DFT results

Crystal & Theory & Remark & Result \\
\hline
P4/mbm Nb3Si2(100) on Fm-3m SrS(100) & r2SCAN+rVV10 & this method failed a lab check: work of separation & work of separation 1.20 J/m² \\
Si (110) with a CaTi$_2$O$_4$ (001) overlayer & r2SCAN+rVV10 & this method failed a lab check: work of separation & work of separation 1.68 J/m² \\
Fm-3m NaBr(100) on P63/mmc WSe2(0001) & r2SCAN+rVV10 & - & work of separation 0.238 J/m²; shortest distance across 3.70 Å; interface dipole 0.0300 eV \\
SrAu$_2$O$_4$ (110) with a KMgF$_3$ (110) overlayer & r2SCAN+rVV10 & - & work of separation 0.973 J/m²; shortest distance across 1.90 Å; interface dipole -0.461 eV \\